BEEF-vdW predicts that NbMo2S4Se2 (P3m1) has a formation energy of -0.83 eV/atom. GGA-PBEsol gives Co5Pt2Ni (R3m) a formation energy of 0.05 eV/atom. r²SCAN predicts that TaCsN₂O₈ (C2/m, monoclinic) has a formation energy of -1.01 eV/atom. RPA@r2SCAN gives Cu₂AgPS₄ (I4̄2m, tetragonal) a formation energy of -0.41 eV/atom.